Computed values

* V2CoAl (space group I4/mmm, No. 139), neutral vanadium-site vacancy (next to 5 Al, 4 Co and 5 V), cell size N_atoms = 32: DFT (PBEsol) average outward displacement of the defect's nearest neighbors -0.012 Å, maximum change in position of a host atom 0.180 Å
* ordered Mg0.75Zn0.25O (space group Cm, No. 8), (010)-oriented surface, 4.9 Å thick layer: HISS theoretical direct gap E_g,dir 4.809 eV
* CdZn6O7 (space group Imm2, No. 44), neutral O-site vacancy (site 2 of 4), cell size N_atoms = 28: ωB97X theoretical maximum gap around the Fermi energy 6.236 eV, theoretical energy gap between occupied and unoccupied states 6.236 eV
* Au3Ag2 (space group P4/m, No. 83), neutral Au-site vacancy (next to 8 Ag and 4 Au), cell size N_atoms = 30: r2SCAN meta-GGA average outward displacement of the defect's nearest neighbors -0.034 Å, maximum change in position of a host atom 0.061 Å
* Ti5CuAl4 (space group P4/mmm), (101) surface, 8.3 Å film: DFT-LDA (remark: doubtful: it includes the strain energy of another functional's geometry) surface energy γ 2.46 J m-2
* MgGaAlSe2Te2 (space group P1): DFT (PBEsol) modulus of rigidity (Hill average) 16.64 GPa, Hill-averaged Young's modulus 42.41 GPa, Poisson's ratio (Voigt–Reuss–Hill average) 0.275
* C11b Cr2Al (space group I4/mmm), Nb substituting for Al, 1 in 9: BLYP density of states within about 0.4 eV of the Fermi energy 0.779 states/eV per atom
* SbSeBr (space group P3m1, No. 156): DSH theoretical bandgap energy 1.61 eV [measured: SbSeBr (SbSI type, Pnma): band gap 1.84 eV]
* Ti5Si2Bi (space group Fmmm, No. 69), As dopant on a Si site, 1-in-8 replacement: PET-OMat-S (machine-learned potential) substitution energy -0.35 eV
* 6R-TaS2, I dopant on a S site (site 1 of 4), 25% I-doped: LAK density of states within about 0.4 eV of the Fermi energy 0.514 states/eV per atom
* GeS2 (space group I-42d, No. 122), Fe dopant on a Ge site, 1-in-16 replacement: HSE06 hybrid DFT substitution energy 1.24 eV
* tetragonal zircon BiVO4 (space group I41/amd, No. 141), Ir dopant on a Bi site, 1-in-6 replacement: HSE06 hybrid DFT theoretical maximum gap around the Fermi energy 2.912 eV, theoretical energy gap between occupied and unoccupied states 2.912 eV